GGA-PBEsol run on trigonal ordered YGa2Sc0.5Al0.5N4 (P3m1, #156) finished: formation energy = -0.98 eV/atom
PET-OMat-S (machine-learned potential) run on rhombohedral Sb2SeTe2 (R3m, #160) (remark: doubtful: it includes the strain energy of another functional's geometry) finished: formation energy = -0.13 eV/atom
LDA run on ScGe2SbSe5 (P3m1) (remark: doubtful: it includes the strain energy of another functional's geometry) finished: formation energy = -0.63 eV/atom
PET-OMAD-S+D3(BJ) (machine-learned potential) run on Zn2SiGeAs4 (I-4) finished: formation energy = -0.10 eV/atom
r²SCAN run on orthorhombic YNi2Pt3 (Cmmm, #65) (remark: doubtful: it includes the strain energy of another functional's geometry) finished: formation energy = -0.67 eV/atom
SevenNet-l3i5 (machine-learned potential) run on monoclinic ordered In0.625Ga0.125Al0.25P0.75As0.25 (Cm, #8) finished: formation energy = -0.32 eV/atom
GGA-PBE run on tetragonal ordered Hf0.5Zr0.5SiO4 (I-4, #82) finished: formation energy = -3.05 eV/atom
MS2 run on trigonal ordered LiCl0.5Br0.5 (P3m1, #156) (remark: doubtful: it includes the strain energy of another functional's geometry) finished: formation energy = -1.83 eV/atom
GGA-PBE run on Si5GeC2Sn2 (Imm2) (remark: doubtful: it includes the strain energy of another functional's geometry) finished: formation energy = 0.50 eV/atom
PBE+D3(BJ) run on trigonal PtS2 (P-3m1, #164) finished: formation energy = -0.46 eV/atom; vs measured: formation enthalpy -108.8 kJ/mol, or -0.3759 eV/atom
vdW-DF-cx run on monoclinic Sb4AsTe4Br (Cm, #8), 2D sheet, 1L (remark: doubtful: it includes the strain energy of another functional's geometry) finished: formation energy = -0.08 eV/atom
GGA-PBE run on rhombohedral Zn2AlCr3S8 (R-3m, #166) finished: formation energy = -0.84 eV/atom
GGA-PBE run on rhombohedral CdGePAs (R3m, #160) (remark: doubtful: it includes the strain energy of another functional's geometry) finished: formation energy = -0.03 eV/atom
r²SCAN run on monoclinic SiGeCO6 (P2, #3) (remark: doubtful: it includes the strain energy of another functional's geometry) finished: formation energy = -1.81 eV/atom
MACE-MPA-0 (machine-learned potential) run on monoclinic Sn4GeSi4C3 (Cm, #8) (remark: doubtful: it relaxed to a cell whose proportions differ from the given one's by over 8%) finished: formation energy = 0.38 eV/atom
GGA-PBEsol run on tetragonal ordered Sn0.5Ge0.5Se2 (I-4, #82) finished: formation energy = -0.25 eV/atom
GGA-PBEsol run on rhombohedral ordered Cs0.5Na0.5F (R-3m, #166) finished: formation energy = -2.74 eV/atom
PBE+D3(BJ) run on Bi3SbSe2Te4 (Cm) finished: formation energy = -0.24 eV/atom
GGA-PBEsol run on monoclinic ordered Mg0.5Zn0.5SiN2 (Pc, #7) finished: formation energy = -1.09 eV/atom
GGA-PBE run on monoclinic Hf2CoNi3Si4 (Cm, #8) (remark: doubtful: it includes the strain energy of another functional's geometry) finished: formation energy = -0.74 eV/atom
r²SCAN run on tetragonal LuB2C2 (P4/mbm, #127) finished: formation energy = -0.53 eV/atom
SevenNet-l3i5 (machine-learned potential) run on monoclinic ordered Sn0.4Ge0.6Se0.4S0.6 (Cm, #8) finished: formation energy = -0.31 eV/atom
SevenNet-l3i5 (machine-learned potential) run on orthorhombic PdNiSi2 (Pmc21, #26) finished: formation energy = -0.53 eV/atom
r²SCAN run on hexagonal LaThRu6B4 (P6/mmm, #191) finished: formation energy = -0.50 eV/atom